Simulation summary

Q: What does MACE-MPA-0 (machine-learned potential) give for RhIr3O8 (Cmmm)?
A: The formation energy is -0.9 eV/atom.

Q: What does LAK give for Pb2SiC (Cm) (remark: doubtful: it includes the strain energy of another functional's geometry)?
A: The formation energy is 0.5 eV/atom.

Q: What does GGA-PBEsol give for CsNaGe2Br6 (Pm)?
A: The formation energy is -1.1 eV/atom.

Task: estimate the PET-MAD-S 1.6+D3(BJ) (machine-learned potential) result for HfNF (F-43m).
Answer: formation energy -2.6 eV/atom

Q: What does GGA-PBEsol give for Sn6CSi3 (Cm)?
A: The formation energy is 0.4 eV/atom.

Q: What does vdW-DF give for copper divanadate (Cu2V2O7) (C2/m) (remark: doubtful: it relaxed to a cell whose proportions differ from the given one's by over 8%)?
A: The formation energy is -1.9 eV/atom.

Task: estimate the rev-vdW-DF2 result for CuSnO2 (P4mm).
Answer: formation energy -1.0 eV/atom

Task: estimate the MACE-MPA-0 (machine-learned potential) result for InGa7P5As3 (Cm).
Answer: formation energy -0.4 eV/atom